DFT results

compound, theory, remark, rate constant k_ex(25 °C) per path for exchange with a surface atom [s⁻¹], rate constant k_ex(100 °C) per path for exchange with a surface atom [s⁻¹], rate constant k_ex(250 °C) per path for exchange with a surface atom [s⁻¹], rate constant k_ex(400 °C) per path for exchange with a surface atom [s⁻¹]
a single Y adatom on Al(100), transition-state theory on PBEsol with r2SCAN+rVV10's prefactor, "the same calculation in r2SCAN+rVV10 missed its lab check on barriers; the prefactor is assumed, and may be tenfold off", 1.4e+07, 1.6e+08, 2.5e+09, 1.2e+10
a single Pd adatom on Pt(100), transition-state theory on RPBE with r2SCAN+rVV10's prefactor, "the same calculation in r2SCAN+rVV10 missed its lab check on barriers; the prefactor is assumed, and may be tenfold off", 180, 20000, 4.3e+06, 8.3e+07
a single W adatom on Ta(110) with Zr in a quarter of its top layer, transition-state theory on r2SCAN+rVV10, "not checked against measurements; the slab's magnetism may be an artefact; the added element's arrangement is assumed; the prefactor is assumed, and may be tenfold off", 4.4e-24, 7.1e-17, 1.2e-08, 0.00041
a single Zr adatom on Cu(100), transition-state theory on r2SCAN+rVV10, "this method missed its lab check on barriers; the prefactor is assumed, and may be tenfold off", 1.0, 330, 230000, 8.9e+06